Simulation summary

According to scalar-relativistic r2SCAN, a two-atom system of uncharged Co and Cd in free space (lowest-energy state found, with respect to the isolated atoms) (remark: not checked against measurements; r2SCAN's free Co atom has a configuration that isn't the lowest in CCSD(T)) has a two-body interaction energy at 1.6 Å separation of 10.53 eV, a two-body interaction energy at 1.8 Å separation of 3.789 eV, a two-body interaction energy at 2 Å separation of 0.895 eV, a two-body interaction energy at 2.2 Å separation of -0.275 eV and a two-body interaction energy at 2.4 Å separation of -0.661 eV.
At the scalar-relativistic CCSD(T) level, a two-atom system of uncharged Fe and Zr in free space (lowest-energy state found, with respect to the isolated atoms) (remark: not checked against measurements; less sure, as one determinant describes the pair poorly) shows a two-body interaction energy at 1.2 Å separation of 30.05 eV, a two-body interaction energy at 1.3 Å separation of 15.48 eV, a two-body interaction energy at 1.5 Å separation of 2.105 eV, a two-body interaction energy at 1.6 Å separation of -0.391 eV and a two-body interaction energy at 1.8 Å separation of -2.525 eV.
According to scalar-relativistic MP2, a two-atom system of uncharged Ag and Ir in free space (lowest-energy state found, with respect to the isolated atoms) (remark: not checked against measurements; lacks spin-orbit coupling, which matters here) has a two-body interaction energy at 1.8 Å separation of 6.183 eV, a two-body interaction energy at 2 Å separation of 0.916 eV, a two-body interaction energy at 2.2 Å separation of -1.206 eV and a two-body interaction energy at 2.4 Å separation of -1.868 eV.
According to scalar-relativistic MP2, a two-atom system of uncharged Sr and Ta in free space (lowest-energy state found, with respect to the isolated atoms) (remark: not checked against measurements; lacks spin-orbit coupling, which matters here) has a two-body interaction energy at 1.8 Å separation of 7.271 eV, a two-body interaction energy at 2 Å separation of 2.992 eV and a two-body interaction energy at 2.6 Å separation of 0.013 eV.